IrZn2Ge (P63/mmc), (0001) surface, 12.3 Å film; WC (remark: doubtful: it includes the strain energy of another functional's geometry); E<sub>surf</sub>: 1.21 J m⁻²